| formula | space group | case | theory | result |
|---|---|---|---|---|
| Na2SrCoO4(1 0 0) | I-4 | 8.5 Å thick | PBEsol | total magnetic moment per atom 0.38 μ_B/atom |
| LaH6P3O12 | P3 | - | DSH | calculated largest gap near EF 10.02 eV; calculated energy gap between occupied and unoccupied states 10.02 eV |